First-principles data

[DFT (PBEsol)] ordered InTe0.75S0.25 (Pm) (remark: doubtful: the cell and its end members may not have kept one structure): mixing energy relative to InS and InTe in the Pnnm structure = 30.56 meV/atom